crystal, space group, case, functional, bulk modulus [GPa]
SrCaH4, P4/mmm, 1 + 1 superlattice, PBEsol, 41